DFT results

uncovered (110) face of tungsten, surface W atom (bonded to 10 W, and to Cl and Zr of the adsorbate; 0.1 Å above the adsorbate-free surface's top heavy atom; one of 4 alike) beside intact adsorbed ZrCl4, coverage 0.88 per nm² / RPBE ΔSCF on r2SCAN+rVV10 geometries (remark: its lab check passed, but had no case like this; partly dissociated, with a bond stretched by over 18%) / core-level W 4f7/2 binding energy (from the Fermi level, calibrated to one measured line): 31.26 eV / core-level W 4f7/2 binding-energy shift (relative to the substrate's own line): -0.13 eV